Calculated properties

With DFT (PBEsol), we obtain for rhombohedral calcium zirconium trioxide (space group R-3c) a frequency of the lowest Γ-point optical mode (negative values denote imaginary frequencies) of -139.0 cm^-1, a direction-averaged optical dielectric constant of 4.646, a n_avg (long-wavelength limit, mean over directions) of 2.155 and a ne − no of -0.041. Experimentally, CaZrO3 (orthorhombic perovskite, Pnma) has a refractive index of 2.06 (at 589 nm, greatest principal value).

Calculations on orthorhombic C2N2S2Se (space group Pnma) with GW (G0W0 from HSE06) yield a theoretical band gap of 4.66 eV.